Simulation summary

Within DD-RSH-CAM, P in an interstitial position (P(i)) in sphalerite ZnTe is found to have a distance between P and its nearest neighbor Zn in the +1 charge state of 2.27 Å and a distance between P and its nearest neighbor Zn in the -1 charge state of 2.27 Å.